[rev-vdW-DF2//r2SCAN+rVV10] bare amorphous HfO2, inhibitor layer of (dimethylamino)trimethylsilane (bound by SiMe3(NMe2) → SiC3H9* + C2H6N*), 1.19 nm² cell (remark: r2SCAN+rVV10 missed its lab check on layers' densities and losses; one more molecule would fit; one patch of a glass that a learned potential made; sensitive to the site): reaction energy per added molecule (from 0 to 0.8 per nm²) = -1.81 eV, reaction energy per added molecule (from 0.8 to 1.7 per nm²) = -0.93 eV